DFT results

* Ta6B4AlSi (C2/m, monoclinic): PET-MAD-S 1.6 (machine-learned potential) (remark: doubtful: the cell and its end members may not have kept one structure) energy of mixing ΔE_mix (reference states: Ta3B2Si and Ta3B2Al, both in space group P-3m1) 10.28 meV/atom